Computed values

r²SCAN with HSE06 band edges predicts that a Fe substitutional on Ga in ordered GaSb0.5P0.5 (I-42d) (optimal growth conditions for forming the defect) has an E_f(q = +1, EF = E_VBM) of 1.49 eV, an E_f(q = 0, EF = E_VBM) of 1.33 eV, an E_f(q = -1, EF = E_VBM) of 1.88 eV, an E_f(q = -2, EF = E_VBM) of 3.19 eV and an E_f(q = -3, EF = E_VBM) of 5.45 eV.